Q: What does RPBE ΔSCF on r²SCAN+rVV10 geometries give for a surface Mo atom (bonded to 10 Mo, and to 2 F of the adsorbate; level with the adsorbate-free surface's top heavy atom; one of 4 alike) beside reacted SF6 (split into S (on Mo) and 6 × F (on Mo)) on clean Mo(110) surface (adsorbed at an areal density of 0.89/nm²) (remark: its lab check passed, but had no case like this; other products may be lower)?
A: The core-level Mo 3d5/2 binding energy (from the Fermi level, calibrated to one measured line) is 227.96 eV and the core-level Mo 3d5/2 binding-energy shift (relative to the substrate's own line) is 0.07 eV.